Computed values

Formula  Case  Theory  Remark  Result
monoclinic ZrO₂  lanthanum–niobium complex (La(Zr)–Nb(Zr)), global-minimum configuration found for each charge state  DD-r²SCAN  the pair may not be bound; not checked against measurements  (-2/-1) defect level above the top of the valence band 5.03 eV; pressure derivative of the (-1/-2) level position above the valence-band maximum 33 meV/GPa; pressure coefficient of EC − ε(-1/-2) -32 meV/GPa
V substituting for Ti in amorphous TiB₂  average over sites  PBEsol on r²SCAN geometries  not checked against measurements; a learned potential made the glass  E_sub with μ_V and μ_Ti set to the bulk elements 0.53 eV
F on Se's site in free-standing monolayer WSe2 (2H) under 2% biaxial tension  -  rev-vdW-DF2  not checked against measurements  defect formation energy in the neutral charge state, with chemical potentials set by F₂ gas and solid Se -0.28 eV
adsorbed HBr splitting into Br* and H* on the Al/Sc-terminated Al₃Sc (111) facet precovered with 8.6 Br per nm²  surface cell area 1.16 nm²  rev-vdW-DF2  this method missed its lab check on clean surfaces' barriers; the barrier may be too low, as DFT didn't follow the whole path  forward barrier Ea,fwd, referenced to the adsorbed reactant 0.69 eV; reverse Ea relative to isolated adsorbed products 1.25 eV; transition-state level on the energy profile, with the gas-phase reactant as zero 0.48 eV